Calculated properties

Compound	Case	Functional	Remark	Result
slab model of the orthorhombic Pca21 HfO2 (111) surface (free-standing, 8 cation layers)	polar c axis, 4 O replaced with F (2 F per O) on each face of a 45 Å² surface cell	r2SCAN+rVV10	the same calculation in HSE06 missed its lab check; the k-mesh can miss a band edge	ionisation energy (from the bulk band edge, polarization's positive face) 7.81 eV; ionisation energy (from the bulk band edge, polarization's negative face) 10.16 eV
slab model of the orthorhombic Pca21 Hf0.5Zr0.5O2 (110) surface (free-standing, 12 cation layers)	P ∥ c, alternating Hf/Zr planes, unpassivated	r2SCAN+rVV10	not checked against measurements; the k-mesh can miss a band edge	ionisation energy (mean of both faces) 5.83 eV; electron affinity (mean of both faces) 1.82 eV; calculated band gap (counting any surface states) 4.01 eV